DFT results

- CsRuP2O7 (C2): r²SCAN hole effective mass along the b axis 5.9 m_0, effective mass of holes at 3° to the a-axis 7.4 m_0
- monoclinic LuZrF$_{7}$ (P2$_{1}$): r²SCAN hole effective mass along the b axis 13 m_0
- monoclinic Rb$_{3}$NdTb$_{2}$S$_{6}$ (C2/m): r2SCAN+rVV10 hole effective mass along the b axis 0.64 m_0, a-axis hole mass m$_{h}$,a 0.64 m_0, hole effective mass perpendicular to the ab plane 4.1 m_0
- KZn2TlSb2 (P-3m1): r2SCAN+rVV10 in-plane (ab) hole effective mass 0.79 m_0, hole effective mass along the c axis 0.23 m_0
- triclinic Ti$_{11}$O$_{14}$ (P$\bar{1}$): r2SCAN+U hole effective mass along [1$\bar{1}$0] 0.92 m_0
- RbK5Cl6 (C2/m, #12): r2SCAN+rVV10 hole effective mass along the b axis 3.6 m_0, hole effective mass along [101] 3.7 m_0, hole effective mass along [10$\bar{1}$] 3.9 m_0
- rhombohedral Tl$_{6}$SnCl$_{8}$ (R$\bar{3}$): r2SCAN+rVV10 in-plane (ab) hole effective mass 3.4 m_0, hole effective mass along the c axis 5.3 m_0
- monoclinic AgNi(CO$_{3}$)$_{2}$ (C2/c): r2SCAN+U valence-band hole effective mass at an angle of 6° to c 2.0 m_0, hole mass 6° off the bc-plane normal 7.5 m_0, hole effective mass along the b axis 9.7 m_0
- monoclinic Ca$_{6}$Si$_{2}$NH (P2$_{1}$/c): r²SCAN hole mass 15° off the bc-plane normal 0.61 m_0, hole effective mass along the b axis 0.63 m_0, valence-band hole effective mass at an angle of 15° to c 0.70 m_0
- beta-YF3-type ytterbium fluoride: r²SCAN a-axis hole mass m$_{h}$,a 49 m_0
- CdNiGa4O8 (R3m): r2SCAN+U in-plane (ab) hole effective mass 5.7 m_0
- NaMnVO4 (Cmcm): r2SCAN+U hole effective mass along the c axis 13 m_0, hole effective mass along the b axis 43 m_0